Task: estimate the DFT (r2SCAN) result for an O atom (bonded to 1 In and 2 Ga; 2.94 Å from the defect) at an O vacancy holding one H (charge +1; as H on metal; the missing O was bonded to 2 Ga and 1 Zn; nearest metals Ga at 1.7 Å, Ga at 1.8 Å, Zn at 3.4 Å, Ga at 3.9 Å and In at 3.9 Å) in low-density a-InGaZnO4 (ρ = 5.24 g/cm³) (remark: not checked against measurements; a learned potential made the glass; without the cell's charged background, about 0.2 eV higher per unit of positive charge; with the core hole its sign may differ).
Answer: initial-state O 1s binding-energy shift (relative to its element's mean in the defect-free film) 0.19 eV and initial-state O 1s binding-energy shift (relative to the same atom without the defect) 0.24 eV